{"formula": "Fe3AlO6", "sg": "No. 206", "xc": "r2SCAN+U", "volume [Å³ per atom]": 10.0}
{"formula": "V8WGe", "sg": "C2/m", "xc": "r2SCAN", "volume [Å³ per atom]": 13.6}
{"formula": "TiMo3B8", "sg": "No. 6", "xc": "r2SCAN", "volume [Å³ per atom]": 8.8}
{"formula": "RbCuCoO2", "sg": "No. 4", "xc": "r2SCAN+U", "volume [Å³ per atom]": 19.2}